First-principles data

compound	space group	theory	remark	average electron effective mass [m_0]
Al1 In1 Se3	C2/m	vdW-DF-cx	-	0.13
Cd1 Hf1 O4 Zn1	Amm2	M11-L	-	0.31
Cs2Li2Cd2TeSe3	C2	PBEsol	-	0.18
S3 Sn2 Tl2	C2/m	mBEEF	doubtful	0.25
LaAuOSe	P4/nmm	MS1	-	0.23
AlIn3Se8	Cm	r2SCAN+D3(BJ)	-	0.19
ordered In0.5Ga0.5VO4	C2/m	r2SCAN	doubtful	3.30
Al1 Ga4 In1 Sb6	P3m1	r2SCAN	doubtful: the gap is so narrow that the bands may be inverted	0.12